Simulation summary

## Ru(0001), with a quarter layer of O in hcp hollows (2×2), Si atom (bonded to 2 H and 2 Cl) of intact adsorbed SiH2Cl2, coverage 0.99 per nm²
r²SCAN+rVV10 results
remark: at best metastable, as a reacted form is lower
Si-H bond distance: 1.47 Å
minimum Si–Cl bond length: 2.04 Å
longest Si–Cl bond length: 2.10 Å
height z (z = 0 at the top heavy atom of the adsorbate-free surface): 2.3 Å

## amorphous InGaZnO_x (In/Ga/Zn molar ratio 3/1/2), O atom (bonded to 1 In, 1 Ga and 1 Zn at 1.83 to 2.08 Å), no defects, quench #7
HSE06 on r²SCAN geometries results
remark: such values missed their lab check; a learned potential made the glass
¹⁷O quadrupole coupling C_Q (eQV_zz/h): 5.28 MHz